Simulation summary

G0W0@ωB97X-D3(BJ)//ωB97X-D3(BJ) gives gaseous WCp(CO)2(NO) (name: dicarbonyl(cyclopentadienyl)(nitrosyl)tungsten) (remark: not checked against measurements) a binding energy of occupied level 13 (counted from the highest, with levels of like energy grouped) of 18.3 eV, a binding energy of occupied level 14 (counted from the highest, with levels of like energy grouped) of 18.3 eV, a binding energy of occupied level 15 (counted from the highest, with levels of like energy grouped) of 18.5 eV, a binding energy of occupied level 16 (counted from the highest, with levels of like energy grouped) of 18.8 eV, a binding energy of occupied level 17 (counted from the highest, with levels of like energy grouped) of 18.8 eV and a binding energy of occupied level 18 (counted from the highest, with levels of like energy grouped) of 21.1 eV. G0W0@ωB97X-D3(BJ)//ωB97X-D3(BJ) gives gaseous W(CO)4(SMe2) (name: tetracarbonyl(dimethyl sulfide)tungsten) (remark: not checked against measurements) a binding energy of occupied level 13 (counted from the highest, with levels of like energy grouped) of 15.3 eV, a binding energy of occupied level 14 (counted from the highest, with levels of like energy grouped) of 15.7 eV, a binding energy of occupied level 15 (counted from the highest, with levels of like energy grouped) of 15.7 eV, a binding energy of occupied level 16 (counted from the highest, with levels of like energy grouped) of 16.3 eV, a binding energy of occupied level 17 (counted from the highest, with levels of like energy grouped) of 16.4 eV and a binding energy of occupied level 18 (counted from the highest, with levels of like energy grouped) of 17.7 eV. G0W0@ωB97X-D3(BJ)//ωB97X-D3(BJ) predicts that gaseous Rh(hfac)(CO)2 (name: dicarbonyl(hexafluoroacetylacetonato)rhodium) (remark: not checked against measurements) has a binding energy of occupied level 13 (counted from the highest, with levels of like energy grouped) of 16.1 eV, a binding energy of occupied level 14 (counted from the highest, with levels of like energy grouped) of 16.1 eV, a binding energy of occupied level 15 (counted from the highest, with levels of like energy grouped) of 16.2 eV, a binding energy of occupied level 16 (counted from the highest, with levels of like energy grouped) of 16.8 eV, a binding energy of occupied level 17 (counted from the highest, with levels of like energy grouped) of 17.0 eV and a binding energy of occupied level 18 (counted from the highest, with levels of like energy grouped) of 17.0 eV.